We ran PET-OMAD-S (machine-learned potential) on tetragonal Ba<sub>2</sub>HfSe<sub>4</sub> (barium hafnium selenide) (I4/mmm, tetragonal) and found that its bulk modulus is 51 GPa.